DFT results

Calculations on the band of the O-H stretch of hydrogen-bonded OH bonded to Si (the lower in wavenumber of 2 such; one mode per cell) at the reacting site before the step In-O-H* + HfCl4 → In-O-HfCl3* + HCl (earlier: InMe3 binds at O-H and loses Me as CH4, then H2O replaces the grafted group's Me with OH, releasing CH4 (twice)) on hydroxylated (101) face of α-cristobalite SiO2 with 4.9 OH nm⁻² present as single silanols (1.6 nm² cell) with rev-vdW-DF2 (remark: not checked against measurements) yield an infrared intensity (per cell, field normal to the surface) of 140 km/mol.